Calculated properties

HSE06+D3 run on hexagonal BiCl5 in No. 194 finished: theoretical band-gap energy = 1.79 eV
rVV10 run on CS2 in P42/mnm finished: theoretical band-gap energy = 2.59 eV
r2SCAN run on trigonal V2MnPbK2O8 in No. 164 finished: enthalpy of formation = -2.33 eV/atom
PET-OMat-S (machine-learned potential) run on Mo5W4 in P-3m1 finished: Hill shear modulus = 130.4 GPa, Young's modulus (Voigt–Reuss–Hill average) = 336.9 GPa, elastic constant C11 = 438.1 GPa, elastic constant C12 = 179.6 GPa, elastic constant C13 = 190.2 GPa, elastic constant C33 = 429.6 GPa
PBEsol run on AgCu5 in P-62m (remark: without LO-TO splitting) finished: ω_max(Γ) = 241 cm⁻¹
HSE06 run on trigonal Ga3Cd3Si2SbO14 in No. 150 finished: theoretical band-gap energy = 3.82 eV
PBEsol run on cubic InIr7 in No. 225 (remark: doubtful) finished: DOS within ~0.2 eV of E_F = 0.779 states/eV per atom
r2SCAN run on rhombohedral SrBaSbBr in No. 160 finished: cell volume per atom = 39.9 Å³ per atom
WC run on rhombohedral Zn7Se6Te in No. 160 (remark: doubtful: it includes the strain energy of another functional's geometry) finished: enthalpy of formation = -0.54 eV/atom
r2SCAN run on tetragonal AlCu4Sc5 in No. 123, +3% [100] uniaxial strain finished: lattice parameter c = 16.44 Å, crystal density = 4.774 g/cm3, average nearest-neighbor distance = 2.815 Å, shortest bond length from Cu to its first coordination sphere = 2.784 Å, maximum distance from Cu to its first-shell neighbors = 2.840 Å, avg. transverse strain ε_T = -1.066 %
HSE06 run on rhombohedral Al6InP7 in No. 160, +2% [11-20] uniaxial strain, lateral dimensions fixed finished: average nearest-neighbor distance = 2.384 Å, shortest bond length from Al to its first coordination sphere = 2.360 Å, maximum distance from Al to its first-shell neighbors = 2.410 Å
MACE-MPA-0 (machine-learned potential) run on trigonal magnesium metaphosphate in No. 162 finished: elastic constant C44 = 61.11 GPa, Voigt-Reuss-Hill Poisson ratio ν_VRH = 0.236, longitudinal wave velocity of the polycrystalline aggregate = 8.934 km/s, shear sound speed (polycrystalline) = 5.249 km/s, θ_D^el = 837.2 K